| crystal | space group | method | cohesive energy E_coh from diffusion quantum Monte Carlo [eV/atom] |
|---|---|---|---|
| MgScAlO4 | R3m | diffusion Monte Carlo on cohesion (with LDA's fixed nodes) | 6.29 |
| beta-barium tetraborate | - | diffusion Monte Carlo on cohesion (with LDA's fixed nodes) | 6.66 |
| Ca₂H₃I | P-3m1, #164 | diffusion Monte Carlo on cohesion (with LDA's fixed nodes) | 2.97 |
| tetragonal sodium tetrathiophosphate | - | diffusion Monte Carlo on cohesion (with LDA's fixed nodes) | 3.33 |
| sodium octahydridotriborate (NaB₃H₈) | Pmn2₁, #31 | diffusion Monte Carlo on cohesion (with LDA's fixed nodes) | 3.39 |
| BBaLiO₃ | P2₁/c, #14 | diffusion Monte Carlo on cohesion (with LDA's fixed nodes) | 5.82 |
| RbCaH3 | Pm-3m | diffusion Monte Carlo on cohesion (with LDA's fixed nodes) | 2.47 |
| ZrNCl | R-3m | diffusion Monte Carlo on cohesion (with LDA's fixed nodes) | 6.197 |